DFT results

r2SCAN gives orthorhombic palladium platinum boride Pd$_3$PtB in Imma, No. 74 a reflectance at a wavelength of 450 nm of 51 %, a reflectance at a wavelength of 550 nm of 59 %, a reflectance at a wavelength of 633 nm of 63 % and a reflectance at a wavelength of 650 nm of 64 %. r2SCAN gives monoclinic Sc$_4$CoAu intermetallic in C2/c, No. 15 a reflectance at a wavelength of 450 nm of 43 %, a reflectance at a wavelength of 550 nm of 48 %, a reflectance at a wavelength of 633 nm of 50 % and a reflectance at a wavelength of 650 nm of 50 %. r2SCAN+rVV10 gives monoclinic C1 La4 S2 Se1 in P2/m, No. 10 a reflectance at a wavelength of 450 nm of 18 %, a reflectance at a wavelength of 550 nm of 15 %, a reflectance at a wavelength of 633 nm of 22 % and a reflectance at a wavelength of 650 nm of 24 %. r2SCAN gives orthorhombic Y$_4$Pd$_3$Al intermetallic in Pmm2, No. 25 a reflectance at a wavelength of 450 nm of 43 %, a reflectance at a wavelength of 550 nm of 56 %, a reflectance at a wavelength of 633 nm of 55 % and a reflectance at a wavelength of 650 nm of 55 %. r2SCAN gives Ba2Mg4AlGe3 in P-4m2 a reflectance at a wavelength of 450 nm of 49 %, a reflectance at a wavelength of 550 nm of 43 %, a reflectance at a wavelength of 633 nm of 38 % and a reflectance at a wavelength of 650 nm of 38 %. r2SCAN gives MoPd2Zn in P4/mmm a reflectance at a wavelength of 450 nm of 58 %, a reflectance at a wavelength of 550 nm of 57 %, a reflectance at a wavelength of 633 nm of 61 % and a reflectance at a wavelength of 650 nm of 62 %. r2SCAN predicts that monoclinic Y$_2$Cu$_3$Zn$_2$ intermetallic in C2/m, No. 12 has a reflectance at a wavelength of 450 nm of 50 %, a reflectance at a wavelength of 550 nm of 57 %, a reflectance at a wavelength of 633 nm of 61 % and a reflectance at a wavelength of 650 nm of 62 %. r2SCAN predicts that Mg6Ni16As7 in Fm-3m has a reflectance at a wavelength of 450 nm of 50 %, a reflectance at a wavelength of 550 nm of 49 %, a reflectance at a wavelength of 633 nm of 50 % and a reflectance at a wavelength of 650 nm of 49 %. r2SCAN gives orthorhombic Ta$_6$NiRh$_5$ intermetallic in Immm, No. 71 a reflectance at a wavelength of 450 nm of 56 %, a reflectance at a wavelength of 550 nm of 60 %, a reflectance at a wavelength of 633 nm of 56 % and a reflectance at a wavelength of 650 nm of 56 %. r2SCAN predicts that monoclinic rhodium gallium phosphide Rh$_2$GaP in P2$_1$/c, No. 14 has a reflectance at a wavelength of 450 nm of 48 %, a reflectance at a wavelength of 550 nm of 49 %, a reflectance at a wavelength of 633 nm of 48 % and a reflectance at a wavelength of 650 nm of 48 %. r2SCAN predicts that trigonal hafnium sulfide Hf$_2$S in P$\bar{3}$m1, No. 164 has a reflectance at a wavelength of 450 nm of 51 %, a reflectance at a wavelength of 550 nm of 50 %, a reflectance at a wavelength of 633 nm of 47 % and a reflectance at a wavelength of 650 nm of 47 %. r2SCAN gives La2Ru3Ge5 in Ibam a reflectance at a wavelength of 450 nm of 42 %, a reflectance at a wavelength of 550 nm of 45 %, a reflectance at a wavelength of 633 nm of 47 % and a reflectance at a wavelength of 650 nm of 48 %.